According to PBE, the half-Heusler VFeSb(110) surface (6.1 Å thick film) (remark: doubtful) has a work function Φ of 4.32 eV.
According to PBE, a (010) slab of SiCO4 (~8 Å thick, indexed on the ordered crystal's axes, outermost O replaced by Se) has an electron affinity of 3.63 eV.
According to EAM (force field), the L10 NiAu(110) surface (10.4 Å thick film) has a surface energy per unit area of 1.31 J/m2.
At the PBEsol level, the (11-20) surface of MnFeNi in P3m1 (3.7 Å film) (remark: doubtful) shows a mean nearest-neighbour distance of 2.235 Å, a slab thickness d between the centres of the outermost atoms of 2.310 Å and a smallest interatomic separation of 2.122 Å.